Computed values

a learned potential predicts that amorphous As<sub>9</sub>Ge<sub>18</sub>Se<sub>13.1</sub>Te<sub>59.9</sub> has a density of 5.132 g/cm³, a number density of 29.00 atoms/nm³ and a mean coordination of 2.558.
r2SCAN+rVV10 predicts that amorphous Ga30Ge25Se33Te12 (remark: a learned potential made the glass) has a density of 5.066 g/cm³, a Young's modulus of 45.2 GPa, a mean coordination of 3.38, a mean bond length of 2.512 Å and a formation energy of -0.291 eV/atom.
r2SCAN with HSE06's shift predicts that amorphous As<sub>6</sub>Ge<sub>40</sub>Te<sub>54</sub> (remark: a learned potential made the glass; this method failed a lab check: Tauc gap, between like materials) has a calculated Tauc gap of 0.411 eV.
r2SCAN+rVV10 gives amorphous Si36Ca35Al29 oxide (remark: a learned potential made the glass) a density of 2.816 g/cm³, a Young's modulus of 85.1 GPa, a mean coordination of the cations of 4.83, a mean bond length of 2.012 Å and a formation energy of -3.22 eV/atom.
HSE06 gives amorphous AlSiO<sub>x</sub>N<sub>y</sub> (Al:Si = 56:44, O:N = 66:34) (remark: a learned potential made the glass) a calculated gap with tail states of 4.31 eV.
r2SCAN with HSE06's shift predicts that amorphous AlBO<sub>x</sub>N<sub>y</sub> (Al:B = 80:20, O:N = 80:20) (remark: a learned potential made the glass) has a calculated Tauc gap of 5.37 eV and a refractive index at 633 nm of 1.721.
r2SCAN+rVV10 gives amorphous Ge<sub>43</sub>Te<sub>57</sub> (remark: a learned potential made the glass) a density of 5.480 g/cm³, a Young's modulus of 26.7 GPa, a mean coordination of 2.89, a mean bond length of 2.710 Å and a formation energy of 0.0610 eV/atom.
r2SCAN with HSE06's shift predicts that amorphous Ge<sub>29</sub>Sb<sub>37</sub>Se<sub>34</sub> (remark: a learned potential made the glass) has a refractive index at 1550 nm of 4.579.